Computed values

At the r2SCAN, with a core hole level, trigonal Tl<sub>2</sub>Pd<sub>5</sub>Se<sub>6</sub> (P-3m1) (element: Pd) shows a site-averaged palladium 3d5/2 XPS binding energy calculated with a core hole of 336.34 eV and a span of 3d5/2 XPS binding energies over all palladium sites of 1.08 eV.